[r²SCAN] Pd2AsTe (P21/c), Sb substituting for As, 1 in 8: lattice constant a = 8.278 Å, b-axis length = 6.623 Å, cell parameter along the c axis = 5.866 Å, avg. dopant–NN distance (7 neighbors) = 2.791 Å, per-atom volume change ΔV/V0 = 1.268 %
[GGA-PBEsol] monoclinic La₂Co₂O₅ (C2/c, no. 15): formation energy = -2.26 eV per atom
[PBE0] orthorhombic WMo₃Se₆Te₂ (Imm2, no. 44), neutral Oᵢ, 24-atom simulation cell: theoretical widest band gap in the vicinity of the Fermi level = 1.582 eV, theoretical electronic gap between occupied and empty levels = 1.582 eV
[r²SCAN+SOC] trigonal Sc₂Hf₃N₄ (P3̄m1, no. 164), Bi_Hf (3-fold site), 1-in-12 replacement: D(E) averaged from about 0.4 eV below to about 0.4 eV above EF = 0.250 states/eV per atom
[HSE] orthorhombic La₂AgCu (Pmn2₁, no. 31), (010)-oriented surface, thickness t = 7.5 Å: D(E) averaged from about 0.2 eV below to about 0.2 eV above EF = 0.619 states/eV per atom
[r²SCAN] trigonal ordered Hf₀.₇₅Ti₀.₂₅P (P3m1, no. 156), (112̄0)-oriented surface, thickness t = 5.4 Å: surface formation energy = 1.82 J/m²
[HSE] trigonal La₂AgIn₃ (P3m1, no. 156), (112̄0)-oriented surface, thickness t = 7.3 Å (remark: doubtful: it includes the strain energy of another functional's geometry): surface formation energy = 1.00 J/m²
[GGA-PBEsol] trigonal SrAlSi₂ (P3̄m1, no. 164): D(E) averaged from about 0.4 eV below to about 0.4 eV above EF = 0.221 states/eV per atom
[r²SCAN+SOC] Nb6VPd (I4/mmm), (100) surface, 4.6 Å film (remark: doubtful): D(E) averaged from about 0.2 eV below to about 0.2 eV above EF = 1.260 states/eV per atom
[PBEsol+D3] rhombohedral ordered In₀.₂₅Ga₀.₇₅S (R3m, no. 160), neutral In_S (site 2 of 4), 32-atom simulation cell (remark: doubtful: the moment doesn't fit the electron count, so bands are partly filled on this k-mesh): total spin moment per cell = 0.571 μ_B, maximum local spin moment = 0.103 μ_B
[SCAN+rVV10] tetragonal Ta₅W₄Ru (P4/mmm, no. 123), (110)-oriented surface, thickness t = 9.0 Å (remark: doubtful: it includes the strain energy of another functional's geometry): surface formation energy = 3.31 J/m²
[GGA-PBEsol] WMo5N3 (P3m1), neutral W vacancy, 36-atom cell, from the pure elements: formation energy E_f = 1.99 eV